DFT-r2SCAN predicts that Zn3Au3Cu2 [#189] has a magnitude of the Zn quadrupole coupling constant of 16.1 MHz and a highest nuclear quadrupole resonance frequency of zinc of 4.58 MHz.

r2SCAN+rVV10 gives Bi2Ba3 [#122] a bulk modulus of 24 GPa.

DFT-r2SCAN gives YLa3 [#166] an average volume per atom of 37.3 Å^3/atom.

r2SCAN+rVV10 gives SnZnMgSe4 [#82] a magnitude of the Zn quadrupole coupling constant of 1.88 MHz, a highest nuclear quadrupole resonance frequency of zinc of 0.563 MHz, an EFG V_zz (Sn) of -0.59 ×10²¹ V/m², a η of the EFG at Sn of 0.00, an EFG V_zz (Se) of 28.2 ×10²¹ V/m² and a η of the EFG at Se of 0.51.

DFT-r2SCAN predicts that CaPd2Ga3 [P6/mmm] has an E_f of -0.69 eV per atom.

r2SCAN+rVV10 gives BiY3Sb2 [#71] an ε_2 at 3 eV excluding the intraband (Drude) term of 11 and an ε_2 at 5 eV excluding the intraband (Drude) term of 9.7.

r2SCAN+U gives CoBa2B6O12 [#148] an occupation n_5p per Ba atom of 5.9, an occupied Ba 5p band center relative to the valence band maximum of -11.13 eV, an occupation n_3d per Co atom of 7.2, an occupied Co 3d band center relative to the valence band maximum of -2.18 eV, an occupation n_2p per B atom of 1.1 and an occupied B 2p band center relative to the valence band maximum of -5.98 eV.

r2SCAN+rVV10 gives Ba6TlI5 [#12] an occupation n_5p per I atom of 5.7 and an occupied I 5p band centre relative to E_F of -5.51 eV.

DFT-HSE06 gives 6H-Ir2LuBa3O9 a calculated bandgap energy of 0.00 eV.

r2SCAN+U gives RuPtCoO6 [#163] an occupation n_3d per Co atom of 7.1, an occupied Co 3d band centre relative to E_F of -3.02 eV, an occupation n_5d per Pt atom of 7.4, an occupied Pt 5d band centre relative to E_F of -4.43 eV, an occupation n_4d per Ru atom of 5.6 and an occupied Ru 4d band centre relative to E_F of -4.19 eV.

DFT-r2SCAN gives TaTi3Hf2N6 [#12] a hyperbolic bandwidth of 0.00 eV and an average imaginary part of the interband relative permittivity (800–2500 nm) of 24.

DFT-r2SCAN predicts that RhKGeO4 [#74] has a calculated smallest direct band-gap energy E_g,dir of 1.70 eV.